scalar-relativistic r2SCAN gives a pair of neutral Cd and Ir atoms in vacuum (lowest-lying state found, unrestricted orbitals) (remark: spin-contaminated, so the true ground state's may differ) a Nα − Nβ at R = 0.45 Å of 1, a Nα − Nβ at R = 1.1 Å of 1 and a Nα − Nβ at R = 1.2 Å of 1.
scalar-relativistic r2SCAN gives a pair of neutral He and Pt atoms in vacuum (lowest-lying state found, unrestricted orbitals) a Nα − Nβ at R = 2.4 Å of 2 and a Nα − Nβ at R = 2.6 Å of 2.
scalar-relativistic Hartree-Fock gives a pair of neutral N and Fe atoms in vacuum (lowest-lying state found, unrestricted orbitals) (remark: unlike r2SCAN's) a Nα − Nβ at R = 1.4 Å of 5.
scalar-relativistic r2SCAN gives N (free atom, neutral) (lowest unrestricted SCF solution found) a net number of unpaired spins of 3 and a highest occupied orbital energy of -8.89 eV.
scalar-relativistic ωB97M-V gives an isolated pair of neutral Tc atoms (lowest electronic state found, spin-unrestricted) (remark: unlike r2SCAN's) a Nα − Nβ at R = 0.45 Å of 2 and a Nα − Nβ at R = 1.1 Å of 2.
scalar-relativistic Hartree-Fock gives a pair of neutral Mg and Mo atoms in vacuum (lowest-lying state found, unrestricted orbitals) (remark: unlike r2SCAN's) a Nα − Nβ at R = 0.2 Å of 4, a Nα − Nβ at R = 1.5 Å of 6, a Nα − Nβ at R = 1.6 Å of 6, a Nα − Nβ at R = 1.8 Å of 6 and a Nα − Nβ at R = 2 Å of 6.
scalar-relativistic ωB97M-V predicts that a pair of neutral He and La atoms in vacuum (lowest-lying state found, unrestricted orbitals) (remark: unlike r2SCAN's) has a Nα − Nβ at R = 2.4 Å of 1, a Nα − Nβ at R = 2.6 Å of 1, a Nα − Nβ at R = 2.8 Å of 1, a Nα − Nβ at R = 3 Å of 1 and a Nα − Nβ at R = 3.25 Å of 1.
scalar-relativistic PBE0 predicts that a pair of neutral Fe and Ba atoms in vacuum (lowest-lying state found, unrestricted orbitals) (remark: unlike r2SCAN's) has a Nα − Nβ at R = 0.4 Å of 2, a Nα − Nβ at R = 0.5 Å of 2 and a Nα − Nβ at R = 1.6 Å of 2.